DFT results

formula, space group, system, theory, remark, result
Au1 Co1 O2, P6_3/mmc, "(21-30)-oriented surface, spin-restricted", DFT (r2SCAN), -, specific surface energy 1.57 J/m²
Ti2NbAl2, Cmmm, -, DFT (r2SCAN), -, formation enthalpy -0.33 eV atom⁻¹
CuTaWO7, P-1, -, r2SCAN+rVV10, the magnetic order is undecided, magnetic moment 0.00 Bohr magnetons per atom
ZrC2N4, Pca21, -, r2SCAN+rVV10, -, crystal density 4.28 g/cc; energy relative to competing phases 48 meV/atom; crystal binding energy relative to isolated atoms 6.43 eV atom⁻¹